DFT results

1. CH2C(O)CHC(CH2)O + O → CH2C(O)CHC(CH)O + OH reaction with all species adsorbed on Co(0001): rev-vdW-DF2 C-H bond length in the transition state (breaking bond) 1.48 Å, H-O bond length in the transition state (forming bond) 1.21 Å, modulus of the imaginary harmonic frequency of the transition structure on a rigid slab 1480 cm⁻¹, net charge on the adsorbate at the saddle point (Bader partitioning) -2.23 e, zero-point vibrational energy correction to the forward reaction barrier -0.15 eV
2. CCHCH2CC* → CCHCHCC* + H* on Ru(0001): rev-vdW-DF2 C-H bond length in the transition state (breaking bond) 1.56 Å, modulus of the imaginary harmonic frequency of the transition structure on a rigid slab 888 cm⁻¹, net charge on the adsorbate at the saddle point (Bader partitioning) -1.19 e, zero-point vibrational energy correction to the forward reaction barrier -0.16 eV
3. step acac + O → CH3C(O)CC(CH3)O + OH with all species adsorbed on iridium (211), acac: acetylacetonate: rev-vdW-DF2 (remark: a much lower path may exist) C-H bond length in the transition state (breaking bond) 1.32 Å, H-O bond length in the transition state (forming bond) 1.40 Å, modulus of the imaginary harmonic frequency of the transition structure on a rigid slab 1090 cm⁻¹, net charge on the adsorbate at the saddle point (Bader partitioning) -1.02 e, zero-point vibrational energy correction to the forward reaction barrier -0.11 eV
4. the reaction CH3C(CH2)NCCH2* → CH3C(CH)NCCH2* + H* on Si-terminated CoSi2(111): rev-vdW-DF2 C-H bond length in the transition state (breaking bond) 1.68 Å, modulus of the imaginary harmonic frequency of the transition structure on a rigid slab 611 cm⁻¹, net charge on the adsorbate at the saddle point (Bader partitioning) -2.10 e, zero-point vibrational energy correction to the forward reaction barrier -0.16 eV
5. surface reaction cyclo[CH2CH2CHCHCH](ads) → CpH(ads) + H(ads) on Mo(321): rev-vdW-DF2 C-H bond length in the transition state (breaking bond) 1.53 Å, modulus of the imaginary harmonic frequency of the transition structure on a rigid slab 870 cm⁻¹, net charge on the adsorbate at the saddle point (Bader partitioning) -0.72 e, zero-point vibrational energy correction to the forward reaction barrier -0.13 eV
6. C2H4(ads) → CH2CH(ads) + H(ads) on Al3Sc(111) with mixed Al/Sc termination: rev-vdW-DF2 C-H bond length in the transition state (breaking bond) 1.74 Å, modulus of the imaginary harmonic frequency of the transition structure on a rigid slab 898 cm⁻¹, net charge on the adsorbate at the saddle point (Bader partitioning) -1.89 e, zero-point vibrational energy correction to the forward reaction barrier -0.16 eV
7. CH3C(C)C(CH)CH3* → CH3C(C)C(C)CH3* + H* on Ru/Si-terminated RuSi(110) with the CsCl structure: rev-vdW-DF2 C-H bond length in the transition state (breaking bond) 1.65 Å, modulus of the imaginary harmonic frequency of the transition structure on a rigid slab 761 cm⁻¹, net charge on the adsorbate at the saddle point (Bader partitioning) -1.92 e, zero-point vibrational energy correction to the forward reaction barrier -0.11 eV
8. CH3N(CH3)CH2CH2NCH3(ads) → CH3N(CH3)CH2CH2NCH2(ads) + H(ads) on NiSi(111) with mixed Ni/Si termination: rev-vdW-DF2 C-H bond length in the transition state (breaking bond) 1.74 Å, modulus of the imaginary harmonic frequency of the transition structure on a rigid slab 591 cm⁻¹, net charge on the adsorbate at the saddle point (Bader partitioning) -0.87 e, zero-point vibrational energy correction to the forward reaction barrier -0.15 eV
9. the reaction CH3CH2OH* → CH3CHOH* + H* on W(110): rev-vdW-DF2 C-H bond length in the transition state (breaking bond) 1.49 Å, modulus of the imaginary harmonic frequency of the transition structure on a rigid slab 927 cm⁻¹, net charge on the adsorbate at the saddle point (Bader partitioning) -0.34 e, zero-point vibrational energy correction to the forward reaction barrier -0.17 eV
10. CHNH2(ads) → CNH2(ads) + H(ads) on HfN(100) with mixed Hf/N termination: rev-vdW-DF2 (remark: the program warned about an electronic state) C-H bond length in the transition state (breaking bond) 1.75 Å, modulus of the imaginary harmonic frequency of the transition structure on a rigid slab 814 cm⁻¹, net charge on the adsorbate at the saddle point (Bader partitioning) -0.63 e, zero-point vibrational energy correction to the forward reaction barrier -0.14 eV
11. the reaction HCO* → CO* + H* on Mo/N-terminated β-Mo2N(001): rev-vdW-DF2 C-H bond length in the transition state (breaking bond) 1.54 Å, modulus of the imaginary harmonic frequency of the transition structure on a rigid slab 677 cm⁻¹, net charge on the adsorbate at the saddle point (Bader partitioning) -1.15 e, zero-point vibrational energy correction to the forward reaction barrier -0.11 eV
12. reaction iPr-amd* + O* → CH3CH(CH3)NC(CH3)NC(CH3)CH3* + OH* on Cu(111), iPr-amd: N,N'-diisopropylacetamidinate: rev-vdW-DF2 C-H bond length in the transition state (breaking bond) 1.42 Å, H-O bond length in the transition state (forming bond) 1.13 Å, modulus of the imaginary harmonic frequency of the transition structure on a rigid slab 925 cm⁻¹, net charge on the adsorbate at the saddle point (Bader partitioning) -1.05 e, zero-point vibrational energy correction to the forward reaction barrier -0.17 eV
13. the reaction CH3NCH* → CH2NCH* + H* on Al-terminated θ-CuAl2(001): rev-vdW-DF2 C-H bond length in the transition state (breaking bond) 1.80 Å, modulus of the imaginary harmonic frequency of the transition structure on a rigid slab 379 cm⁻¹, net charge on the adsorbate at the saddle point (Bader partitioning) -2.19 e, zero-point vibrational energy correction to the forward reaction barrier -0.14 eV
14. CHNH2(ads) → CNH2(ads) + H(ads) on Ti5Si3(0001) with mixed Si/Ti termination: rev-vdW-DF2 (remark: the program warned about an electronic state) C-H bond length in the transition state (breaking bond) 1.41 Å, modulus of the imaginary harmonic frequency of the transition structure on a rigid slab 481 cm⁻¹, net charge on the adsorbate at the saddle point (Bader partitioning) -1.29 e, zero-point vibrational energy correction to the forward reaction barrier -0.13 eV
15. surface reaction CHC* → C2* + H* on the Si-terminated IrSi(011) surface (axes b < a < c): rev-vdW-DF2 C-H bond length in the transition state (breaking bond) 1.60 Å, modulus of the imaginary harmonic frequency of the transition structure on a rigid slab 920 cm⁻¹, net charge on the adsorbate at the saddle point (Bader partitioning) -0.99 e, zero-point vibrational energy correction to the forward reaction barrier -0.17 eV
16. dissociation of adsorbed CH2CC to adsorbed CHCC and H on Sc/Si-terminated ScSi(010) (unit cell with c < a < b): rev-vdW-DF2 C-H bond length in the transition state (breaking bond) 1.73 Å, modulus of the imaginary harmonic frequency of the transition structure on a rigid slab 831 cm⁻¹, net charge on the adsorbate at the saddle point (Bader partitioning) -2.22 e, zero-point vibrational energy correction to the forward reaction barrier -0.18 eV
17. surface decomposition of CH3NH* to CH2NH* + H* on the Si termination of NbSi2(10-12): rev-vdW-DF2 C-H bond length in the transition state (breaking bond) 1.63 Å, modulus of the imaginary harmonic frequency of the transition structure on a rigid slab 851 cm⁻¹, net charge on the adsorbate at the saddle point (Bader partitioning) -0.96 e, zero-point vibrational energy correction to the forward reaction barrier -0.18 eV
18. elementary step Ti(C2H5)Cl3* → Ti(C2H4)Cl3* + H* on the Al-terminated (110) surface of γ-TiAl: rev-vdW-DF2 (remark: further bonds break past the saddle) C-H bond length in the transition state (breaking bond) 1.55 Å, modulus of the imaginary harmonic frequency of the transition structure on a rigid slab 557 cm⁻¹, net charge on the adsorbate at the saddle point (Bader partitioning) -1.52 e, zero-point vibrational energy correction to the forward reaction barrier -0.11 eV
19. CH3CH(ads) → CH3C(ads) + H(ads) on Si-terminated tetragonal WSi2(112): rev-vdW-DF2 C-H bond length in the transition state (breaking bond) 1.62 Å, modulus of the imaginary harmonic frequency of the transition structure on a rigid slab 794 cm⁻¹, net charge on the adsorbate at the saddle point (Bader partitioning) -1.57 e, zero-point vibrational energy correction to the forward reaction barrier -0.14 eV
20. the reaction CH3C(CH2)N* → CH3C(CH)N* + H* on Si-terminated Mo3Si(110): rev-vdW-DF2 C-H bond length in the transition state (breaking bond) 1.42 Å, modulus of the imaginary harmonic frequency of the transition structure on a rigid slab 840 cm⁻¹, net charge on the adsorbate at the saddle point (Bader partitioning) -1.92 e, zero-point vibrational energy correction to the forward reaction barrier -0.14 eV
21. the reaction Co(EtCp)2* → Co(cyclo[C(CHCH3)CHCHCHCH])(EtCp)* + H* on Al/Co-terminated CoAl(110): rev-vdW-DF2 C-H bond length in the transition state (breaking bond) 1.44 Å, modulus of the imaginary harmonic frequency of the transition structure on a rigid slab 844 cm⁻¹, net charge on the adsorbate at the saddle point (Bader partitioning) -0.13 e, zero-point vibrational energy correction to the forward reaction barrier -0.11 eV
22. CH2OH(ads) → CHOH(ads) + H(ads) on IrAl(110) with mixed Al/Ir termination: rev-vdW-DF2 C-H bond length in the transition state (breaking bond) 1.45 Å, modulus of the imaginary harmonic frequency of the transition structure on a rigid slab 658 cm⁻¹, net charge on the adsorbate at the saddle point (Bader partitioning) -0.44 e, zero-point vibrational energy correction to the forward reaction barrier -0.14 eV
23. the reaction Ni(EtCp)* + O* → Ni(cyclo[C(CHCH3)CHCHCHCH])* + OH* on Ni(111): rev-vdW-DF2 (remark: the barrier may be too low, as DFT didn't follow the whole path) C-H bond length in the transition state (breaking bond) 1.45 Å, H-O bond length in the transition state (forming bond) 1.15 Å, modulus of the imaginary harmonic frequency of the transition structure on a rigid slab 1067 cm⁻¹, net charge on the adsorbate at the saddle point (Bader partitioning) -0.48 e, zero-point vibrational energy correction to the forward reaction barrier -0.16 eV
24. surface decomposition of C2H4* to CH2CH* + H* on the Al termination of RuAl(100): rev-vdW-DF2 C-H bond length in the transition state (breaking bond) 1.49 Å, modulus of the imaginary harmonic frequency of the transition structure on a rigid slab 663 cm⁻¹, net charge on the adsorbate at the saddle point (Bader partitioning) -1.45 e, zero-point vibrational energy correction to the forward reaction barrier -0.15 eV